DFT results

Within RPBE//rev-vdW-DF2, the reaction N2H4* → NH2NH* + H* on Ru(10-15) precovered with 1.2 dmpd per nm² (1.69 nm² cell, dmpd: 2,4-dimethylpentadienyl) (remark: any barrier to entering the layer is left out) is found to have an energy of the transition state relative to the gas-phase reactant of -0.12 eV.